Simulation summary

Ag2TcBr6 (silver technetium bromide) in R-3 | optB88-vdW (remark: without LO-TO splitting) | top optical phonon 216 cm⁻¹
intermetallic BaRh2Zn in R3m | PET-OMat-S (machine-learned potential) (remark: without LO-TO splitting) | top optical phonon 210 cm⁻¹
intermetallic FePt5Zn4 in P4/mmm | PBEsol (remark: without LO-TO splitting) | top optical phonon 257 cm⁻¹
ZnSnAsSb in Cc | PET-OMAD-S (machine-learned potential) (remark: without LO-TO splitting) | top optical phonon 235 cm⁻¹
intermetallic TaPd2Zn in P4/mmm | PBEsol (remark: without LO-TO splitting) | top optical phonon 211 cm⁻¹
Sc3RhGaAl2Sn2 in Amm2 | PBEsol (remark: without LO-TO splitting) | top optical phonon 350 cm⁻¹
Cs2SrPb2Se4 (cesium strontium lead selenide) in C2/m | MACE-MPA-0 (machine-learned potential) (remark: without LO-TO splitting) | top optical phonon 171 cm⁻¹
intermetallic Pt2Ni5 in C2/m | PBEsol (remark: without LO-TO splitting) | top optical phonon 258 cm⁻¹
intermetallic Hf2Zn2Ga in P4/mbm | PBEsol (remark: without LO-TO splitting) | top optical phonon 254 cm⁻¹
Hg5Se3Te2 in Imm2 | Stillinger-Weber (force field) (remark: without LO-TO splitting) | top optical phonon 210 cm⁻¹
RbZnP in P63/mmc | PBEsol (remark: without LO-TO splitting) | top optical phonon 319 cm⁻¹
intermetallic Y2RuFe3 in P63/mmc | r2SCAN (remark: doubtful; without LO-TO splitting) | top optical phonon 240 cm⁻¹
intermetallic CaPdCuGa2 in I-4m2 | PBEsol (remark: without LO-TO splitting) | top optical phonon 230 cm⁻¹
intermetallic Mn6Ga5Al in Cmmm | PBEsol (remark: without LO-TO splitting) | top optical phonon 328 cm⁻¹
In3Al2P2As3 in Imm2 | PET-OMat-S+D3(BJ) (machine-learned potential) (remark: without LO-TO splitting) | top optical phonon 397 cm⁻¹
Rb4KF5 in I4/mmm | PBEsol (remark: without LO-TO splitting) | top optical phonon 268 cm⁻¹